Calculations on an O atom (of a hydroxyl; neighbours In at 2.18 Å (which has 5 O), In at 2.30 Å (5 O), In at 2.35 Å (6 O); H at 0.977 Å; 0.98 Å from the defect) at interstitial H (charge +1; as a hydroxyl; nearest metals In at 2.6 Å, In at 2.6 Å, In at 2.7 Å, Ga at 2.8 Å and Ga at 2.8 Å) in amorphous InGaZnO4 of low density (5.53 g/cm³) with r²SCAN (remark: such values missed their lab check; a learned potential made the glass; includes a lasting rearrangement of the glass) yield a quadrupole coupling C_Q of ¹⁷O of -4.88 MHz and a field-gradient asymmetry η of 0.54.